Relaxed structures from a DFT study of these cases:
- the reaction YCl3(NH3)* + NH3(g) → YCl3(NH3)2* at a top Y atom (originally bonded to 5 O) on bare bixbyite Y2O3(111)
- the reaction YCl3(NH3)2* + 3 H* (on O) → Y vacancy holding 3 H + YCl3(NH3)2(g) at a top Y atom (originally bonded to 5 O) on bare bixbyite Y2O3(111)
- the reaction Y* + 3 HCl(g) + 2 NH3(g) → Y vacancy holding 3 H + YCl3(NH3)2(g) at a top Y atom (originally bonded to 5 O) on bare bixbyite Y2O3(111)
- the etch reaction 1/2 Y2O3(s) + 3 HCl(g) + 2 NH3(g) → YCl3(NH3)2(g) + 1.5 H2O(g) of bulk Y2O3 (Ia-3)
- a top Y atom (originally bonded to 5 O) carrying 3 Cl and 1 NH3 (the surface has 3 H on its O atoms) on bare bixbyite Y2O3(111)
- a top Y atom (originally bonded to 5 O) carrying 3 Cl and 2 NH3 (the surface has 3 H on its O atoms) on bare bixbyite Y2O3(111)

They can include metastable forms and reference structures, such as a clean host or a free molecule. Learned potentials proposed many of the starting structures, and made any amorphous part.

A slab (3 Cl, 9 H, 2 N, 72 O and 48 Y atoms), relaxed in r2SCAN+rVV10 with the first 40 atoms held:
134
Lattice="14.9658 0 0 -7.4829 12.9608 0 0 0 27.5" pbc="T T F"
O -0.028 6.558 6
O -1.793 9.699 6
O 1.81 9.658 6
O 3.585 6.307 6.317
O -3.818 6.697 6.316
O 0.222 12.912 6.317
O 9.199 3.11 6.449
O 7.665 6.412 6.45
O 10.955 0.029 6.457
O 5.573 3.434 6.451
O 2.027 3.454 6.459
O 9.457 9.473 6.458
Y -0.003 8.639 6.75
Y 7.278 2.026 6.811
Y 9.565 5.29 6.811
Y 5.596 5.64 6.811
Y -1.866 5.791 6.893
Y 3.394 8.45 6.894
Y -1.538 11.675 6.894
Y 11.103 2.109 7.04
Y 3.754 2.286 7.041
Y 1.62 5.534 7.039
Y 7.582 8.562 7.041
Y -3.504 8.785 7.039
Y 1.873 11.597 7.039
Y 0.318 2.337 7.259
Y -5.621 11.512 7.259
Y 5.294 12.068 7.259
O 1.976 0.774 7.368
O 13.301 1.325 7.368
O 7.161 10.857 7.368
O 5.379 0.816 7.641
O 11.563 4.25 7.64
O 5.496 7.889 7.642
O -0.355 4.382 7.806
O 3.86 10.463 7.805
O -3.515 11.071 7.805
O -1.696 7.598 8.076
O 1.743 7.694 8.076
O -0.058 10.624 8.076
O 7.578 2.299 8.989
O 5.662 5.268 8.964
O 9.215 5.395 8.97
O 10.999 1.924 9.234
O 3.607 2.482 9.203
O 7.833 8.56 9.202
O 1.968 5.14 9.358
O -4.054 8.652 9.364
O -5.803 11.647 9.433
O 5.518 12.15 9.441
O 2.044 12.16 9.373
O 0.255 2.093 9.462
Y 2.136 0.875 9.81
Y 5.605 1.323 9.827
Y 11.052 4.173 9.77
Y 5.849 7.427 9.802
Y 7.176 10.658 9.796
Y 13.089 1.367 9.926
Y -0.004 4.321 10.013
Y 7.433 4.33 9.989
Y -3.738 10.798 10.014
Y 3.719 10.768 9.99
Y 3.91 4.48 10.19
Y 1.796 7.292 10.216
Y 9.373 7.281 10.224
Y -2.136 7.782 10.197
Y 9.122 1.179 10.317
Y 0.307 10.973 10.25
O -0.309 6.517 10.621
O 5.48 9.425 10.619
O 1.975 9.483 10.64
O -1.694 9.953 10.588
O -2.014 3.486 10.729
O -3.455 12.947 10.674
O 11.354 6.145 10.787
O 3.914 6.746 10.77
O 7.167 0.121 10.885
O 5.725 3.236 11.015
O 7.423 6.346 11.034
O 9.294 3.445 11.065
O 1.654 1.022 11.943
O 7.522 10.973 11.943
H 9.335 3.893 11.953
O 13.045 0.923 12.135
O 3.833 11.071 12.143
O -3.979 10.519 12.227
O 0.29 4.229 12.265
O 3.312 4.357 12.327
O 9.537 0.663 12.387
O 9.593 7.756 12.432
O 0.274 10.752 12.597
O 1.592 7.354 12.732
O -2.009 7.835 12.668
Y -0.345 6.319 12.798
Y -1.835 10.104 12.777
Y 11.196 6.297 12.929
Y 3.766 6.511 12.942
Y 2.224 9.655 12.937
Y 5.643 9.839 12.857
Y -1.536 3.088 12.979
Y -3.96 12.802 12.979
Y 1.88 2.83 13.131
Y 9.032 9.904 13.123
Y 0.032 0.008 13.195
Y 7.479 0.111 13.188
Y 5.367 3.373 13.165
O 9.413 4.95 13.33
O 5.682 5.546 13.339
Y 7.653 6.541 13.263
Y 3.794 12.838 13.325
O 4.065 8.543 13.475
O -1.968 12.151 13.534
O 3.796 1.934 13.693
O 7.276 2.419 13.666
O -2.073 5.117 13.655
O 7.285 8.644 13.668
O 0.047 2.041 14.031
O -5.722 11.893 14.008
O 5.789 11.772 14.229
O 2.695 11.22 14.514
Y 8.913 3.332 14.719
Cl 11.493 2.162 14.86
H 2.145 11.556 15.232
H 5.751 11.566 15.167
H 11.61 4.944 15.413
Cl 8.405 0.375 15.745
Cl 7.577 5.46 15.85
N 10.791 4.834 16.019
H 10.373 5.738 16.214
H 11.151 4.48 16.899
N 8.718 2.948 17.217
H 7.844 2.457 17.378
H 9.442 2.335 17.578
H 8.698 3.808 17.751

A slab (3 Cl, 9 H, 2 N, 72 O and 48 Y atoms), relaxed in r2SCAN+rVV10 with the first 40 atoms held:
134
Lattice="14.9658 0 0 -7.4829 12.9608 0 0 0 27.5" pbc="T T F"
O -0.028 6.558 6
O -1.793 9.699 6
O 1.81 9.658 6
O 3.585 6.307 6.317
O -3.818 6.697 6.316
O 0.222 12.912 6.317
O 9.199 3.11 6.449
O 7.665 6.412 6.45
O 10.955 0.029 6.457
O 5.573 3.434 6.451
O 2.027 3.454 6.459
O 9.457 9.473 6.458
Y -0.003 8.639 6.75
Y 7.278 2.026 6.811
Y 9.565 5.29 6.811
Y 5.596 5.64 6.811
Y -1.866 5.791 6.893
Y 3.394 8.45 6.894
Y -1.538 11.675 6.894
Y 11.103 2.109 7.04
Y 3.754 2.286 7.041
Y 1.62 5.534 7.039
Y 7.582 8.562 7.041
Y -3.504 8.785 7.039
Y 1.873 11.597 7.039
Y 0.318 2.337 7.259
Y -5.621 11.512 7.259
Y 5.294 12.068 7.259
O 1.976 0.774 7.368
O 13.301 1.325 7.368
O 7.161 10.857 7.368
O 5.379 0.816 7.641
O 11.563 4.25 7.64
O 5.496 7.889 7.642
O -0.355 4.382 7.806
O 3.86 10.463 7.805
O -3.515 11.071 7.805
O -1.696 7.598 8.076
O 1.743 7.694 8.076
O -0.058 10.624 8.076
O 7.523 2.282 8.987
O 5.667 5.272 8.984
O 9.201 5.416 8.965
O 11.027 1.89 9.219
O 3.623 2.487 9.216
O 7.82 8.578 9.203
O -4.051 8.657 9.337
O 1.991 5.14 9.371
O -5.812 11.653 9.437
O 2.042 12.145 9.359
O 5.519 12.156 9.45
O 0.269 2.099 9.46
Y 2.148 0.881 9.812
Y 5.611 1.325 9.845
Y 10.992 4.162 9.826
Y 5.864 7.421 9.81
Y 7.172 10.661 9.803
Y 13.094 1.389 9.9
Y -0.001 4.325 10.003
Y -3.752 10.795 10.001
Y 3.725 10.792 9.989
Y 7.503 4.318 10.085
Y 3.946 4.486 10.209
Y 1.815 7.282 10.205
Y 9.373 7.297 10.208
Y -2.141 7.765 10.165
Y 0.304 10.95 10.193
Y 9.115 1.241 10.281
O -0.292 6.526 10.618
O 2.002 9.48 10.64
O -1.718 9.938 10.55
O -1.992 3.491 10.737
O 5.468 9.433 10.653
O -3.449 12.94 10.679
O 11.357 6.164 10.799
O 3.927 6.767 10.801
O 7.177 0.067 10.919
O 9.297 3.403 10.976
O 5.726 3.223 11.078
O 7.424 6.375 11.077
O 1.687 1.047 11.952
O 7.496 11.009 11.96
O 13.037 0.954 12.14
O -3.986 10.548 12.222
O 3.789 11.097 12.19
O 9.525 0.688 12.342
O 0.342 4.244 12.258
O 9.606 7.863 12.333
H 8.42 3.656 12.432
O 3.395 4.406 12.392
O 0.238 10.625 12.511
O 1.599 7.398 12.733
O -1.953 7.859 12.697
Y -1.893 10.072 12.731
Y -0.311 6.325 12.789
Y 2.201 9.651 12.891
Y 5.641 9.856 12.878
Y -1.503 3.134 12.964
Y -3.703 6.462 12.96
Y 3.764 6.58 12.979
Y -3.897 12.827 12.986
Y 1.943 2.85 13.138
O 7.775 3.946 13.135
Y 9.021 9.921 13.112
Y 0.162 12.725 13.137
Y 0.064 0.04 13.189
Y 5.441 3.523 13.213
Y 3.814 12.949 13.232
Y 7.676 6.532 13.314
O 5.619 5.686 13.524
O -2.04 5.147 13.644
O 4.01 8.64 13.592
O -1.909 12.088 13.557
O 3.887 1.972 13.655
O 7.278 8.671 13.687
O 0.08 2.072 14.026
O -5.7 11.933 14.001
O 9.637 5.666 14.104
O 5.724 11.825 14.249
O 2.069 11.672 14.369
Cl 11.385 2.23 14.854
Y 9.081 3.868 15.027
Cl 7.147 1.704 15.05
H 5.834 11.642 15.186
H 2.024 11.604 15.326
H 11.754 4.989 15.663
Cl 7.335 5.366 16.241
N 11.019 4.929 16.372
H 10.684 5.87 16.546
H 11.449 4.585 17.224
H 8.244 2.17 17.374
N 9.023 2.82 17.364
H 9.843 2.333 17.707
H 8.796 3.567 18.011

A slab (3 Cl, 9 H, 2 N, 72 O and 48 Y atoms), relaxed in r2SCAN+rVV10 with the first 40 atoms held:
134
Lattice="14.9658 0 0 -7.4829 12.9608 0 0 0 27.5" pbc="T T F"
O -0.028 6.558 6
O -1.793 9.699 6
O 1.81 9.658 6
O 3.585 6.307 6.317
O -3.818 6.697 6.316
O 0.222 12.912 6.317
O 9.199 3.11 6.449
O 7.665 6.412 6.45
O 10.955 0.029 6.457
O 5.573 3.434 6.451
O 2.027 3.454 6.459
O 9.457 9.473 6.458
Y -0.003 8.639 6.75
Y 7.278 2.026 6.811
Y 9.565 5.29 6.811
Y 5.596 5.64 6.811
Y -1.866 5.791 6.893
Y 3.394 8.45 6.894
Y -1.538 11.675 6.894
Y 11.103 2.109 7.04
Y 3.754 2.286 7.041
Y 1.62 5.534 7.039
Y 7.582 8.562 7.041
Y -3.504 8.785 7.039
Y 1.873 11.597 7.039
Y 0.318 2.337 7.259
Y -5.621 11.512 7.259
Y 5.294 12.068 7.259
O 1.976 0.774 7.368
O 13.301 1.325 7.368
O 7.161 10.857 7.368
O 5.379 0.816 7.641
O 11.563 4.25 7.64
O 5.496 7.889 7.642
O -0.355 4.382 7.806
O 3.86 10.463 7.805
O -3.515 11.071 7.805
O -1.696 7.598 8.076
O 1.743 7.694 8.076
O -0.058 10.624 8.076
O 7.519 2.289 8.968
O 5.653 5.277 8.976
O 9.214 5.422 8.959
O 11.029 1.893 9.214
O 3.621 2.494 9.217
O 7.825 8.578 9.197
O -4.049 8.662 9.349
O 2.048 12.137 9.342
O 1.978 5.142 9.381
O -5.802 11.653 9.439
O 5.522 12.152 9.448
O 0.266 2.101 9.462
Y 2.15 0.887 9.812
Y 5.619 1.337 9.849
Y 10.973 4.142 9.831
Y 5.853 7.423 9.796
Y 7.178 10.664 9.798
Y 13.096 1.384 9.901
Y -0.009 4.327 10.007
Y 7.502 4.31 10.031
Y -3.733 10.806 10.004
Y 3.723 10.784 9.988
Y 3.944 4.488 10.217
Y 1.796 7.291 10.209
Y 9.378 7.297 10.191
Y -2.155 7.764 10.185
Y 0.307 10.967 10.21
Y 9.118 1.223 10.254
O -0.314 6.527 10.632
O 1.998 9.484 10.647
O -1.705 9.931 10.572
O -2.007 3.488 10.738
O 5.489 9.427 10.651
O -3.447 12.949 10.678
O 11.329 6.148 10.825
O 3.91 6.773 10.787
O 7.186 0.091 10.896
O 9.248 3.387 10.976
O 7.448 6.383 11.032
O 5.738 3.252 11.074
O 1.695 1.065 11.954
O 7.519 11.009 11.955
O 13.075 0.943 12.133
O -3.962 10.557 12.23
O 3.832 11.071 12.175
O 9.592 0.631 12.276
O 0.318 4.252 12.275
O 3.376 4.402 12.406
O 9.58 7.832 12.374
H 8.196 2.871 12.485
O 0.256 10.679 12.529
O 1.582 7.388 12.741
O -2.034 7.839 12.709
Y -0.351 6.333 12.8
Y -1.858 10.093 12.753
Y 2.213 9.663 12.912
Y 5.648 9.868 12.873
Y -1.513 3.115 12.963
Y 11.172 6.365 12.967
Y 3.767 6.57 12.954
Y -3.883 12.84 12.978
Y 9.049 9.961 13.116
Y 0.07 0.048 13.188
Y 1.928 2.86 13.151
Y 5.418 3.483 13.238
Y 7.664 6.659 13.217
Y 0.199 12.835 13.17
Y 3.835 12.909 13.243
O 7.661 2.696 13.295
O 5.708 5.682 13.298
O -1.884 12.147 13.528
O 4.043 8.611 13.567
O 3.881 1.976 13.681
O -2.099 5.126 13.651
O 7.307 8.727 13.748
O 9.35 5.368 13.927
O 0.075 2.073 14.036
O -5.681 11.947 14.003
O 5.767 11.816 14.242
O 2.232 11.55 14.331
Cl 11.462 2.184 14.848
Y 8.983 3.533 14.97
H 5.838 11.632 15.183
H 1.981 11.75 15.238
H 11.726 4.917 15.432
Cl 8.143 0.828 15.733
Cl 6.571 4.235 15.859
N 11.013 4.838 16.169
H 10.754 5.779 16.447
H 11.487 4.413 16.96
N 8.976 3.15 17.485
H 8.094 2.665 17.616
H 9.707 2.523 17.806
H 8.969 3.967 18.084

A slab (3 Cl, 9 H, 2 N, 72 O and 48 Y atoms), relaxed in r2SCAN+rVV10 with the first 40 atoms held:
134
Lattice="14.9658 0 0 -7.4829 12.9608 0 0 0 27.5" pbc="T T F"
O -0.028 6.558 6
O -1.793 9.699 6
O 1.81 9.658 6
O 3.585 6.307 6.317
O -3.818 6.697 6.316
O 0.222 12.912 6.317
O 9.199 3.11 6.449
O 7.665 6.412 6.45
O 10.955 0.029 6.457
O 5.573 3.434 6.451
O 2.027 3.454 6.459
O 9.457 9.473 6.458
Y -0.003 8.639 6.75
Y 7.278 2.026 6.811
Y 9.565 5.29 6.811
Y 5.596 5.64 6.811
Y -1.866 5.791 6.893
Y 3.394 8.45 6.894
Y -1.538 11.675 6.894
Y 11.103 2.109 7.04
Y 3.754 2.286 7.041
Y 1.62 5.534 7.039
Y 7.582 8.562 7.041
Y -3.504 8.785 7.039
Y 1.873 11.597 7.039
Y 0.318 2.337 7.259
Y -5.621 11.512 7.259
Y 5.294 12.068 7.259
O 1.976 0.774 7.368
O 13.301 1.325 7.368
O 7.161 10.857 7.368
O 5.379 0.816 7.641
O 11.563 4.25 7.64
O 5.496 7.889 7.642
O -0.355 4.382 7.806
O 3.86 10.463 7.805
O -3.515 11.071 7.805
O -1.696 7.598 8.076
O 1.743 7.694 8.076
O -0.058 10.624 8.076
O 7.523 2.282 8.987
O 5.667 5.271 8.985
O 9.201 5.416 8.965
O 11.028 1.89 9.219
O 3.623 2.487 9.216
O 7.819 8.579 9.203
O -4.051 8.657 9.336
O 1.991 5.14 9.372
O -5.812 11.654 9.437
O 2.041 12.145 9.358
O 5.518 12.155 9.45
O 0.269 2.099 9.459
Y 2.148 0.882 9.813
Y 5.611 1.326 9.845
Y 10.992 4.163 9.826
Y 5.864 7.421 9.81
Y 7.172 10.661 9.803
Y 13.094 1.389 9.899
Y -0.001 4.325 10.004
Y -3.752 10.795 10.001
Y 3.725 10.791 9.989
Y 7.504 4.318 10.086
Y 3.946 4.486 10.21
Y 1.815 7.282 10.205
Y 9.373 7.298 10.206
Y -2.142 7.765 10.165
Y 0.304 10.95 10.193
Y 9.115 1.241 10.28
O -0.293 6.526 10.618
O 2.001 9.48 10.64
O -1.718 9.939 10.551
O -1.992 3.491 10.736
O 5.468 9.433 10.653
O -3.45 12.94 10.68
O 11.356 6.165 10.799
O 3.927 6.767 10.801
O 7.176 0.068 10.919
O 9.298 3.403 10.976
O 5.728 3.223 11.081
O 7.424 6.376 11.077
O 1.687 1.05 11.953
O 7.495 11.01 11.96
O 13.039 0.953 12.139
O -3.986 10.55 12.223
O 3.789 11.093 12.189
O 9.525 0.683 12.338
O 0.341 4.244 12.26
O 9.604 7.865 12.33
H 8.424 3.661 12.435
O 3.395 4.406 12.394
O 0.238 10.625 12.512
O 1.597 7.397 12.733
O -1.953 7.861 12.698
Y -1.893 10.074 12.731
Y -0.313 6.325 12.789
Y 2.201 9.651 12.89
Y 5.64 9.855 12.878
Y -1.506 3.133 12.965
Y -3.705 6.468 12.961
Y 3.763 6.58 12.979
Y -3.897 12.829 12.987
Y 1.943 2.851 13.141
O 7.782 3.956 13.138
Y 9.02 9.923 13.112
Y 0.162 12.726 13.136
Y 0.064 0.041 13.19
Y 5.444 3.524 13.215
Y 3.815 12.946 13.229
Y 7.677 6.534 13.313
O 5.619 5.686 13.523
O -2.045 5.146 13.645
O 4.009 8.639 13.593
O -1.909 12.089 13.557
O 3.888 1.973 13.659
O 7.278 8.673 13.688
O 0.077 2.074 14.029
O -5.7 11.934 14.001
O 9.638 5.681 14.116
O 5.723 11.825 14.248
O 2.07 11.672 14.369
Cl 11.38 2.219 14.847
Cl 7.161 1.708 15.05
Y 9.088 3.88 15.033
H 5.833 11.642 15.185
H 2.028 11.593 15.325
H 11.772 4.983 15.598
Cl 7.328 5.36 16.245
N 11.079 4.879 16.344
H 10.787 5.809 16.625
H 11.557 4.446 17.126
H 9.131 1.77 17.332
N 8.961 2.769 17.343
H 7.981 2.902 17.574
H 9.503 3.171 18.098

A slab (3 Cl, 9 H, 2 N, 72 O and 48 Y atoms), relaxed in r2SCAN+rVV10 with the first 40 atoms held:
134
Lattice="14.9658 0 0 -7.4829 12.9608 0 0 0 27.5" pbc="T T F"
O -0.028 6.558 6
O -1.793 9.699 6
O 1.81 9.658 6
O 3.585 6.307 6.317
O -3.818 6.697 6.316
O 0.222 12.912 6.317
O 9.199 3.11 6.449
O 7.665 6.412 6.45
O 10.955 0.029 6.457
O 5.573 3.434 6.451
O 2.027 3.454 6.459
O 9.457 9.473 6.458
Y -0.003 8.639 6.75
Y 7.278 2.026 6.811
Y 9.565 5.29 6.811
Y 5.596 5.64 6.811
Y -1.866 5.791 6.893
Y 3.394 8.45 6.894
Y -1.538 11.675 6.894
Y 11.103 2.109 7.04
Y 3.754 2.286 7.041
Y 1.62 5.534 7.039
Y 7.582 8.562 7.041
Y -3.504 8.785 7.039
Y 1.873 11.597 7.039
Y 0.318 2.337 7.259
Y -5.621 11.512 7.259
Y 5.294 12.068 7.259
O 1.976 0.774 7.368
O 13.301 1.325 7.368
O 7.161 10.857 7.368
O 5.379 0.816 7.641
O 11.563 4.25 7.64
O 5.496 7.889 7.642
O -0.355 4.382 7.806
O 3.86 10.463 7.805
O -3.515 11.071 7.805
O -1.696 7.598 8.076
O 1.743 7.694 8.076
O -0.058 10.624 8.076
O 5.651 5.285 8.945
O 7.618 2.299 9.016
O 9.222 5.341 9.008
O 3.629 2.457 9.205
O 7.813 8.556 9.215
O 10.939 1.989 9.265
O 2.007 5.108 9.32
O 0.262 2.072 9.431
O -4.049 8.634 9.363
O -5.813 11.673 9.441
O 2.03 12.141 9.38
O 5.508 12.15 9.444
Y 5.589 1.301 9.825
Y 13.115 1.388 9.843
Y 11.138 4.27 9.761
Y 5.786 7.473 9.827
Y 2.124 0.889 9.882
Y 7.354 4.376 9.912
Y 7.197 10.646 9.857
Y 0.037 4.287 10.01
Y -3.746 10.782 10.015
Y 3.729 10.784 10.022
Y 3.923 4.465 10.18
Y 1.833 7.229 10.208
Y 9.39 7.277 10.243
Y -2.06 7.74 10.217
Y 0.252 10.876 10.237
Y 9.105 1.091 10.286
O -0.246 6.423 10.606
O 1.975 9.458 10.575
O -1.733 9.931 10.631
O 4.028 0.002 10.707
O -2.016 3.495 10.663
O 5.443 9.465 10.684
O 7.156 0.021 10.843
O -3.579 6.215 10.857
O 3.936 6.684 10.853
O 5.78 3.225 10.998
O 7.317 6.35 11.027
Cl 9.307 3.795 11.777
O 13.216 0.935 11.979
O 1.646 1.102 12.037
O 7.594 10.874 11.991
O 0.267 4.066 12.208
O -4.054 10.527 12.164
O 3.632 11.092 12.232
O 3.409 4.251 12.259
O 9.489 0.803 12.419
O 9.466 7.616 12.404
O 1.637 7.38 12.514
O -1.76 7.781 12.566
O 0.239 10.632 12.646
Y 2.163 9.515 12.785
Y -1.747 3.108 12.903
Y -0.164 6.15 12.855
Y -2.011 9.997 12.888
Y 5.598 9.922 12.993
Y -4.003 12.827 13.007
Y 3.636 6.39 13.114
Y -3.556 6.686 13.118
Y -0.076 12.861 13.079
Y 11.549 0.076 13.219
Y 5.405 3.285 13.163
Y 7.51 6.646 13.202
Y 7.511 12.806 13.15
Y 1.929 3.004 13.267
Y 9.17 9.795 13.307
O 7.19 2.056 13.644
O -2.063 5.169 13.583
O 5.678 5.454 13.604
O 3.991 8.508 13.554
O -2.028 12.075 13.582
O 3.802 1.948 13.787
O 7.238 8.64 13.754
O 11.476 2.201 13.889
O 5.727 11.867 14.018
O -5.695 11.87 14.053
Y 9.316 2.41 14.238
O -0.06 2.039 14.252
O -3.739 8.777 14.34
O 1.814 5.205 14.359
Cl 9.38 5.302 14.794
H -0.264 1.961 15.188
Cl 1.859 12.715 15.249
H 1.735 5.312 15.311
H -3.636 8.822 15.294
H 11.527 2.727 15.833
H 6.949 2.139 15.898
N 7.755 2.616 16.29
N 10.698 2.724 16.428
H 7.48 3.567 16.512
H 10.665 3.58 16.966
H 10.772 1.94 17.066
H 8.012 2.158 17.156

A molecule (3 Cl, 6 H, 2 N and 1 Y atoms), relaxed in r2SCAN+rVV10:
12
pbc="F F F"
Y -0.003 -0.001 0
Cl 0.941 -1.482 -1.775
Cl -2.44 -0.089 0.531
Cl 1.484 1.57 1.247
N -0.43 1.757 -1.701
H -1.415 1.994 -1.753
H -0.14 1.455 -2.625
H 0.078 2.609 -1.486
N 0.433 -1.757 1.7
H -0.426 -2.056 2.151
H 1.057 -1.422 2.426
H 0.861 -2.578 1.286
